Calculated properties

formula  symmetry  system  method  result
AlSiS  R-3m, No. 166  -  HSE06  theoretical energy band gap 1.49 eV
Ga2Te2Se  Cc, No. 9  temperature: 600, bands: hse06, carriers: electrons, doping: 19  AMSET without the carriers' screening of phonons (r2SCAN's bands fitted to HSE06's, with spin-orbit coupling)  n-type Seebeck coefficient S (10¹⁹ cm⁻³, 600 K, AMSET) -348 μV/K; n-type PF_max at 600 K calculated with AMSET 24.0 μW/(cm K²); (S²σ)_max along the best-performing axis (n-type, T = 600 K, AMSET) 38.2 μW/(cm K²); AMSET n-type PF_best/PF_worst at 600 K and the optimal doping for the best axis 4.1; maximum n-type thermoelectric figure of merit at 600 K for an assumed κL 0.58
ScTi2N3  P-3m1  -  r2SCAN  average volume per atom 10.1 Å3/atom
thallium indium disulfide-III  -  -  r2SCAN+rVV10  ΔHf -0.71 eV per atom
ZnAl2GeN4  Pmn2_1, No. 31  -  r2SCAN  incompressibility 199 GPa
Nb5W3  P4/mmm, No. 123  -  the Boltzmann equation for a metal (on r2SCAN's electron-phonon coupling, with PBEsol's spin-orbit correction)  electronic mean free path ℓ at room temperature from r²SCAN, with any spin–orbit coupling correction included 7.4 nm; resistivity due to electron-phonon scattering at room temperature 10.74 μΩ-cm; electrical resistivity of a square nanowire 8 nm wide at room temperature (r2SCAN, with any SOC correction) 16.9 μΩ-cm; electron Drude lifetime τD at room temperature from r2SCAN, with spin–orbit correction if any 9.4 fs; r2SCAN electrical resistivity anisotropy ratio (max/min, including any SOC correction) 1.86; electrical resistivity due to phonon scattering at room temperature in the direction of highest conductivity (r²SCAN plus any spin-orbit coupling correction) 9.09 μΩ-cm
CuZn2InS4  Pmn2_1, No. 31  -  r2SCAN  high-frequency dielectric constant 6.46; min. optical phonon freq. (Γ point) 60 cm^-1; maximum zone-center phonon frequency with LO-TO splitting 349 cm^-1; mean polar phonon frequency 264 cm^-1
YCo2Ga3  Cmcm  -  r2SCAN  density ρ 7.37 g/cm³; energy relative to competing phases 53 meV per atom; cohesive energy per atom 4.09 eV per atom; total DOS at the Fermi energy 0.52 per eV per atom
Ca2Mg2CuP3  P63/mmc  -  r2SCAN+rVV10  net magnetization 0.00 Bohr magnetons per atom
Zr4AlC3  P6_3/mmc, No. 194  -  r2SCAN  shear modulus G 125 GPa; E 299 GPa
Sc2O  P-3m1, No. 164  -  r2SCAN  net magnetization 0.00 Bohr magnetons per atom
BaCaPd  P2_1/c, No. 14  -  r2SCAN  shear modulus G 10 GPa; E 26 GPa